First-principles data

1. hexagonal K6AsBi in P-6m2, +0.5% biaxial strain in the (10-10) plane: HSE06 hybrid DFT computed Eg^dir 0.519 eV, elastic strain energy 0.114 meV/atom, average in-plane stress (tensile positive) 0.121 GPa
2. tetragonal K2HfBr5I in I4mm, on the lattice of Tl2HfBr5I: HSE06 hybrid DFT computed Eg^dir 3.694 eV, median ħω of optical transitions 8.679 eV
3. monoclinic Sc2CuAgO4 in C2/m: N12 computed Eg^dir 2.501 eV
4. hexagonal CaAl2As2 in P63/mmc: HSE06 hybrid DFT computed Eg^dir 1.781 eV
5. monoclinic Pb2SiTeSe3 in P21/m, on the lattice of Ba2SiTeSe3: DFT (PBEsol) computed Eg^dir 0.837 eV
6. trigonal Ca2Al2Te5 in P-3m1, +0.8% biaxial strain in the (0001) plane: HSE03 computed Eg^dir 0.833 eV
7. Pb2Zn2SeTe3 in P3m1: r2SCANh computed Eg^dir 1.364 eV
8. cubic Ba2LaSbO6 in Fm-3m, on the lattice of Ba2TbSbO6: PBEsol+U+SOC computed Eg^dir 4.488 eV
9. monoclinic Zn2Sb2O7 in C2/m, -1.2% uniaxial strain along [001]: r2SCAN meta-GGA (remark: doubtful: the cell may not be fully relaxed) computed Eg^dir 2.439 eV
10. orthorhombic Cs2Na2ZrSe4 in C222: HSE06 hybrid DFT computed Eg^dir 3.606 eV
11. orthorhombic C10H4F2O2Te in Pnma: rVV10 computed Eg^dir 2.372 eV
12. monoclinic InAl3P2SbAs in Cm: HSE06 hybrid DFT computed Eg^dir 1.612 eV, harmonic average of the effective mass of holes over crystal directions 0.253 m_0
13. rhombohedral C4Cl3CoO4Ge in R3: HSE06+D3 computed Eg^dir 4.702 eV
14. tetragonal tellurium(VI) oxide (TeO3) in P-421c, at 2 GPa: r2SCAN+D4 computed Eg^dir 0.803 eV
15. orthorhombic CsRb3Ir2Sb4 in Amm2: HSE06 hybrid DFT computed Eg^dir 0.728 eV
16. cubic silver tantalate (AgTaO3) in Pm-3m, on the lattice of KTaO3: HSE06 hybrid DFT computed Eg^dir 3.651 eV, harmonic average of the effective mass of holes over crystal directions 1.540 m_0, G_VRH 101.4 GPa, Young's modulus (Voigt–Reuss–Hill average) 261.3 GPa, C11 423.8 GPa, C12 97.02 GPa